Task: estimate the HSE06-D3(BJ)//r2SCAN+rVV10 result for bis(ethylcyclopentadienyl)ruthenium adsorbed on a full inhibitor layer of CF3COOH (bound by CF3COOH + OH* → C2O2F3* + H2O; 3.4 per nm²), less one molecule per cell, on non-crystalline SiO₂ with 4.1 surface OH groups per square nanometer (1.45 nm² periodic slab model) (remark: not checked against measurements; one patch of a glass that a learned potential made; the slab has a lower form).
Answer: ΔE_ads for the molecularly adsorbed state (negative = stable) -0.79 eV

Task: estimate the transition-state theory on rev-vdW-DF2//r2SCAN+rVV10 result for the reaction Si-H* + Ru(PhEt)(Et-chd) → Si-Ru(PhEt)(Et-chd·H)* (Ru(PhEt)(Et-chd) = (1-ethyl-1,4-cyclohexadiene)(ethylbenzene)ruthenium) on 2×1-reconstructed Si(100) with both atoms of each dimer terminated by one H apiece (lateral cell area 1.18 nm², under 10 Pa of gas) (remark: this method missed its lab check on sticking probabilities; a lower path may exist; crowded by its periodic images; the product can fall back, so it assumes a further step that takes 1 s; with estimated vibrations).
Answer: log10 of the net turnover frequency in s⁻¹ at 150 °C, neglecting competing reactions -13.9, log10 of the net turnover frequency in s⁻¹ at 250 °C, neglecting competing reactions -12.1, log10 of the net turnover frequency in s⁻¹ at 350 °C, neglecting competing reactions -11.2 and log10 of the net turnover frequency in s⁻¹ at 450 °C, neglecting competing reactions -11.8

Q: What does r2SCAN ΔSCF on r2SCAN+rVV10 geometries give for a surface Ti atom (bonded to H and 8 Si, and to C and Al of the adsorbate; 0.1 Å above the adsorbate-free surface's top heavy atom) beside intact adsorbed AlMe2(OiPr) on bare, unpassivated (001) surface of the C54 polymorph of TiSi₂ (adsorption density 0.64 nm⁻²) (remark: its lab check passed, but had no case like this; the thin slab distorts; the surface is metastable, as it has a lower form; its calibration, in a metal, may not carry over; a bond of the surface opens)?
A: The Ti 2p3/2 core-level binding energy relative to EF (calibrated against one experimental peak) is 454.04 eV.

Task: estimate the scalar-relativistic r2SCAN result for an isolated system of one neutral boron atom and one neutral tungsten atom (lowest state found, referenced to the free atoms) (remark: not checked against measurements; lacks spin-orbit coupling, which matters here).
Answer: interaction energy ΔE_int at 0.7 Å 188.0 eV, interaction energy ΔE_int at 0.8 Å 110.5 eV, interaction energy ΔE_int at 0.9 Å 65.56 eV, interaction energy ΔE_int at 1 Å 39.01 eV, interaction energy ΔE_int at 1.1 Å 22.90 eV and interaction energy ΔE_int at 1.2 Å 13.12 eV

Q: What does LAK on r2SCAN geometries give for a Zn atom (neighbours O at 1.85, 1.97 and 1.99 Å; nearest metal Zn at 2.85 Å; 2.02 Å from the defect) at an O vacancy (charge +1; the missing O was bonded to 2 In and 2 Zn; nearest metals In at 1.8 Å, Zn at 2.0 Å, In at 2.6 Å, Zn at 3.0 Å and Zn at 3.0 Å) in amorphous indium-zinc oxide (1:2 In:Zn) (remark: a learned potential made the glass; this form is never the stable one in HSE06)?
A: The site-projected s spin magnetisation (PAW sphere) is 0.020 electrons, the p component of the local spin magnetization in the PAW sphere is 0.032 electrons and the l = 2 spin population in the atom's PAW augmentation sphere is 0.012 electrons.

Task: estimate the r2SCAN with spin–orbit coupling result for antiperovskite Sc3InN (Pm-3m) (r2SCAN structure).
Answer: specific Sharvin conductance, (001) plane 0.388 ×10¹⁵ S/m², specific Sharvin conductance, (110) plane 0.371 ×10¹⁵ S/m² and specific Sharvin conductance, (111) plane 0.372 ×10¹⁵ S/m²

Task: estimate the ωB97M-V/SMD//B3LYP-D4 with 12 explicit outer waters and a learned potential's vibrations result for the aqueous conversion of [Cu(C3H6NO3)(H2O)2] (T-shaped, singlet, ligand bound by 1 amine N, protonated at alcohol O) to [Cu(C3H6NO3)(H2O)] (T-shaped, singlet, ligand bound by 1 amine N and 1 carboxyl O, protonated at alcohol O) (balanced by liquid water; ligand, in any protonation state: L-serinate) (remark: not checked against measurements; unsure by about 10 kJ/mol).
Answer: change in standard Gibbs free energy at 25 °C 10.0 kJ mol⁻¹

Task: estimate the DFT-r2SCAN result for an In atom (bonded to 5 O; 3.98 Å from the defect) at an O vacancy holding one H (charge -1; as H on metal; the missing O was bonded to 1 In, 1 Ga and 2 Zn; nearest metals Zn at 1.9 Å, Ga at 1.9 Å, In at 2.3 Å, Zn at 2.4 Å and Ga at 3.5 Å) in InGaZnO₄ in a low-density amorphous state at 5.53 g/cm³ (remark: not checked against measurements; a learned potential made the glass; it may ionize in a larger cell; metals trap two of the electrons, and in HSE06 such forms are almost never as stable as charge +1; without the cell's charged background, about 0.2 eV higher per unit of positive charge; with the core hole its sign may differ).
Answer: initial-state ΔBE(In 1s) vs. the In mean in the defect-free film -0.32 eV and initial-state chemical shift of the In 1s XPS binding energy from the same atom's defect-free value 0.07 eV

Q: What does LDA on rescaled PBEsol geometries give for the close-packed step edges (alternating A/B) on the (0001) face of Ru (P6₃/mmc) (average of the two alternating single-layer steps on the unreconstructed stepped (011̄9) surface with 10.5 Å wide terraces) (remark: the same calculation in r2SCAN+rVV10 missed its lab check)?
A: The energy to form one repeat length of step edge is 644 meV and the step energy per unit length is 240.7 meV/Å.

Task: estimate the LDA on rescaled PBEsol geometries result for the (132) surface of Al3Sc (L12 structure, unreconstructed, vicinal to (111), second lowest-energy edge termination in PBEsol at midway chemical potentials, whose least coordinated atom is Al with 6 neighbours, with 0.33 fewer Sc atoms per period than the crystal and its terraces would have) (remark: not checked against measurements).
Answer: γ_surf (chemical potentials midway between the pure elements' limits) 1.80 J m-2

Q: What does DFT-r2SCAN give for an O atom (of a hydroxyl; neighbours Zn at 1.98 Å (which has 5 O), In at 2.15 Å (6 O); H at 0.982 Å; 0.98 Å from the defect) at interstitial H (charge -1; as a hydroxyl; nearest metals Zn at 2.4 Å, In at 2.7 Å, In at 2.8 Å, Ga at 2.8 Å and Ga at 3.0 Å) in a-In–Ga–Zn–O with cation ratio In:Ga:Zn = 1:3:2 (remark: not checked against measurements; a learned potential made the glass; it may ionize in a larger cell; metals trap two of the electrons, and in HSE06 such forms are almost never as stable as charge +1; without the cell's charged background, about 0.2 eV higher per unit of positive charge; with the core hole its sign may differ)?
A: The initial-state ΔBE(O 1s) vs. the O mean in the defect-free film is 0.14 eV and the initial-state chemical shift of the O 1s XPS binding energy from the same atom's defect-free value is 0.80 eV.

Q: What does DFT-r2SCAN give for polar orthorhombic (space group No. 29) HfO₂ with Sc on 6.25% of cation sites, compensating V_O on 1.56% and uncompensated V_O on 1.56% of O sites (cell and ions relaxed to zero stress, single Hf₃₀Sc₂O₆₂ SQS cell) (remark: not checked against measurements)?
A: The mean static dielectric constant at fixed strain is 21.5, the mean optical dielectric constant is 4.84, the εa at fixed strain (static, long axis) is 19.0, the constant-strain static dielectric constant, b-axis component is 23.1 and the static dielectric constant along the polar c axis at fixed strain is 22.5.